Computed values

r2SCAN on HSE06 geometries gives the Nb-Zr pair (Nb_Hf–Zr_Hf) in m-HfO2 (charge -1, spin 1, about C1 symmetry, nucleus: O with 1 Zr at 1.99 Å, 1 Hf at 2.07 Å and 1 Nb at 2.12 Å, 2.12 Å from the atom with the most spin) (remark: in a test radical the isotropic part was over 25% off the all-electron value) an isotropic ¹⁷O HFCC of -0.28 MHz and a ¹⁷O anisotropic HFCC A_aniso (A∥ = A_iso + 2A_aniso) of -1.19 MHz.

DD-PBE0 on HSE06 geometries predicts that the F-Ga pair (F_O–Ga_Zr) in monoclinic ZrO2 (charge +1, spin 1/2, on the O site with 3 Zr at a mean 2.09 Å, about C1 symmetry, nucleus: O with 3 Zr at 2.04 to 2.19 Å, 2.8 Å from the atom with the most spin) (remark: a lower, rearranged state exists) has an isotropic ¹⁷O HFCC of -6.28 MHz, a ¹⁷O anisotropic HFCC A_aniso (A∥ = A_iso + 2A_aniso) of -6.18 MHz and an atomic spin population (Voronoi partitioning) of 0.034 electrons.

DD-PBE0 on HSE06 geometries gives the C-Si pair (C_O–Si_Al) in alpha-Al2O3 (charge +2, spin 1/2, about C1 symmetry, nucleus: O with 1 Si at 1.78 Å and 3 Al at 1.86 to 2.13 Å, 2.63 Å from the atom with the most spin) an isotropic ¹⁷O HFCC of -10.7 MHz, a ¹⁷O anisotropic HFCC A_aniso (A∥ = A_iso + 2A_aniso) of -4.35 MHz and an atomic spin population (Voronoi partitioning) of 0.024 electrons.